Calculated properties

the reaction MoH2Cp2* → MoHCp2* + H* on Mo(110) precovered with 1.7 (Cp) per nm² (cell cross-section 1.75 nm^2) was studied in rev-vdW-DF2 (remark: this method missed its lab check on clean surfaces' barriers; the clean surface's value is doubtful), where its E_TS(covered) − E_TS(clean), both relative to the gas phase equals 0.43 eV.
Within optB88-vdW//rev-vdW-DF2, the formation of 2 O* from surface-bound O₂ on the (111) facet of Ir with an adlayer of 3.1 acetylacetonate ligands per nm² (1.61 nm² cell, acac: acetylacetonate) (remark: the same calculation in rev-vdW-DF2 missed its lab check on clean surfaces' barriers; the layer has a lower arrangement that the search missed; the barrier may be far too high, as the path may not begin at the reactant's lowest pose; counts from the reactant's rearranged layer; the top may be too high, as its layer is in a higher form than the reactant's; the search may have missed a lower arrangement of the layer; the clean surface's cell may differ in width) is found to have an E_TS(covered) − E_TS(clean), both relative to the gas phase of 0.29 eV.
the elementary reaction SiH₄* → SiH₃* + H* on the Si-terminated (111) surface of C54-phase TiSi₂ at a preadsorbed Ti coverage of 17.6 nm⁻² (cell cross-section 1.36 nm^2) was studied in RPBE//rev-vdW-DF2 (remark: the program warned about an electronic state; the saddle is mainly another motion than the bond's breaking; the clean surface's value is doubtful; it binds differently on the clean surface), where its E_TS(covered) − E_TS(clean), both relative to the gas phase equals -0.17 eV.
Within rev-vdW-DF2, the reaction Ru(chd)(CO)3* + O* → Ru(cyclo[CH2CHCHCHCHCH])(CO)3* + OH* on Ru(0001) precovered with 7.5 O per nm² (1.59 nm² cell, chd: 1,3-cyclohexadiene) (remark: this method missed its lab check on clean surfaces' barriers; the clean surface's cell may differ in width) is found to have an E_TS(covered) − E_TS(clean), both relative to the gas phase of 1.68 eV.
the reaction Rh(acac)3* → Rh(CH3C(O)CHC(CH2)O)(acac)2* + H* on Rh(111) precovered with 15.9 Si per nm² (1.57 nm² cell, acac: acetylacetonate) was studied in r²SCAN+rVV10//rev-vdW-DF2 (remark: the same calculation in rev-vdW-DF2 missed its lab check on clean surfaces' barriers; the slab's lower magnetic state isn't used; it binds differently on the clean surface; the clean surface's cell may differ in width), where its E_TS(covered) − E_TS(clean), both relative to the gas phase equals 3.84 eV.
the reaction SiH2I2* → SiHI2* + H* on Si-terminated tetragonal MoSi2(112) precovered with 16.9 Si per nm² (1.24 nm² cell) was studied in rev-vdW-DF2 (remark: this method missed its lab check on clean surfaces' barriers; the layer has a lower arrangement that the search missed; the surface itself rearranges; counts from the reactant's rearranged layer; a lower path, on which other bonds change too, may exist; the clean surface was searched harder than the layer), where its E_TS(covered) − E_TS(clean), both relative to the gas phase equals -0.01 eV.
the reaction Al(CH3)3* → Al(CH3)2* + CH3* on Al-terminated θ-CuAl2(001) precovered with 2.2 dmap per nm² (1.83 nm² cell, dmap: 1-dimethylamino-2-propoxide) was studied in rev-vdW-DF2 (remark: this method missed its lab check on clean surfaces' barriers; the surface itself rearranges; the layer rearranges into a higher form than its reference, and a lower one may exist; getting through the layer probably has a higher barrier; it binds differently on the clean surface; the clean surface's cell may differ in width), where its E_TS(covered) − E_TS(clean), both relative to the gas phase equals 0.69 eV.